Simulation summary

Hg₂Zn₂SeTe₃ (space group P3m1); PET-OMAD-S (machine-learned potential); elastic modulus C44 14.04 GPa; ν_VRH 0.336; polycrystalline P-wave velocity 3.145 km/s; shear sound speed (polycrystalline) 1.562 km/s; elastic-constant Debye temperature T_D 168.3 K
MgCd₂Hg₂Se₅ (space group I4̄m2); MACE-MPA-0 (machine-learned potential); elastic modulus C44 20.52 GPa; ν_VRH 0.344; polycrystalline P-wave velocity 3.144 km/s; shear sound speed (polycrystalline) 1.532 km/s; elastic-constant Debye temperature T_D 164.9 K
Cr₃Ni₁₂Zn (space group P4/mmm); MACE-MPA-0 (machine-learned potential); elastic modulus C44 130.2 GPa; ν_VRH 0.271
Zr₃Fe₂Ir (space group P4/mmm); PET-OMat-S (machine-learned potential); elastic modulus C44 47.78 GPa; ν_VRH 0.348; polycrystalline P-wave velocity 4.845 km/s; shear sound speed (polycrystalline) 2.338 km/s; elastic-constant Debye temperature T_D 306.0 K
silver aluminum oxide (AgAlO₂) (space group I4̄2d); MACE-MPA-0 (machine-learned potential); elastic modulus C44 25.67 GPa; ν_VRH 0.392; polycrystalline P-wave velocity 4.951 km/s; shear sound speed (polycrystalline) 2.085 km/s; elastic-constant Debye temperature T_D 297.1 K
K₃ScTa₂O₉ (space group P3̄m1); MACE-MPA-0 (machine-learned potential); elastic modulus C44 78.76 GPa; ν_VRH 0.266
TiAu₃Zn₂ (space group P4/mmm); PET-OMat-S (machine-learned potential); elastic modulus C44 52.99 GPa; ν_VRH 0.385; polycrystalline P-wave velocity 3.466 km/s; shear sound speed (polycrystalline) 1.500 km/s; elastic-constant Debye temperature T_D 197.9 K
Sr₂SH₂ (space group P3̄m1); WC; elastic modulus C44 33.22 GPa; ν_VRH 0.235; polycrystalline P-wave velocity 5.014 km/s; shear sound speed (polycrystalline) 2.951 km/s; elastic-constant Debye temperature T_D 356.3 K
Mg₂AgGaS₄ (space group I4̄2m); SevenNet-l3i5 (machine-learned potential); elastic modulus C44 24.41 GPa; ν_VRH 0.348; polycrystalline P-wave velocity 4.987 km/s; shear sound speed (polycrystalline) 2.410 km/s; elastic-constant Debye temperature T_D 285.4 K
YPt₂Ge₂ (space group P4/nmm); SevenNet-l3i5 (machine-learned potential) (remark: doubtful: it relaxed to a cell whose proportions differ from the given one's by over 8%); elastic modulus C44 21.05 GPa; ν_VRH 0.426; polycrystalline P-wave velocity 3.727 km/s; shear sound speed (polycrystalline) 1.338 km/s; elastic-constant Debye temperature T_D 170.1 K
Rh₂NiInB (space group P4/mmm); DFT (r2SCAN); elastic modulus C44 64.95 GPa; ν_VRH 0.310; polycrystalline P-wave velocity 5.723 km/s; shear sound speed (polycrystalline) 3.003 km/s; elastic-constant Debye temperature T_D 424.0 K
Cd₂GeSiP₄ (space group I4̄); MACE-MPA-0+D3(BJ) (machine-learned potential); elastic modulus C44 35.65 GPa; ν_VRH 0.352; polycrystalline P-wave velocity 5.211 km/s; shear sound speed (polycrystalline) 2.493 km/s; elastic-constant Debye temperature T_D 299.0 K